Calculated properties

- (111̄) monoclinic SnRuS surface (No. 14), terminated by S over Sn: r²SCAN surface energy per unit area 0.75 J/m²
- (112̄1) trigonal Sr₃ZnNb₂O₉ surface (No. 164), terminated by O (out of NbO₂) over NbO (out of NbO₂) and SrO, from the bulk band edges: r²SCAN valence band maximum below the vacuum level 6.31 eV
- Mg2NbN3 (C2/c), N vacancy, site 8f at 0.16 0.43 0.07: r2SCAN with HSE06 band edges (remark: further charges may be stable) emission FWHM at 300 K for electron capture in charge state +2 0.47 eV
- trigonal Li₂Pt(IO₃)₆ (No. 143), Li vacancy (VLi), Wyckoff position 1b (1/3, 2/3, 0.45), in equilibrium with the host's decomposition products: r2SCAN with HSE06 band edges (remark: further charges may be stable) formation energy in the +1 charge state with the Fermi level at the valence band maximum 1.78 eV, formation energy in the 0 charge state with the Fermi level at the valence band maximum 1.68 eV, formation energy in the -1 charge state with the Fermi level at the valence band maximum 2.33 eV
- monoclinic InGaZnO₄ (No. 10), F–Al defect pair (Fᵢ–Al_{Ga}), alloy in an ordered configuration: HSE06 (remark: Al_Ga–F_i can rearrange into a lower defect) ε(-/0) − Ev 0.97 eV, Ec − ε(-/0) 2.01 eV
- (111̄) monoclinic MgGa₂F₆ surface (No. 15), terminated by half a layer of Ga₂F₂ over Ga: r²SCAN vertical relaxation of surface gallium (negative towards the centre of the slab) 1.14 Å, vertical relaxation of surface fluorine (negative towards the centre of the slab) 0.04 Å
- Sr2ZnMoO6 (I4/m), self-trapped hole: r²SCAN energy gain upon self-trapping 0.40 eV, trap level above the valence band edge 1.60 eV, structural distortion energy ΔE_dist 1.20 eV
- (110) fluorite-type CoF₂ surface, terminated by CoF₂ over CoF₂: r2SCAN+U surface energy per unit area 0.79 J/m²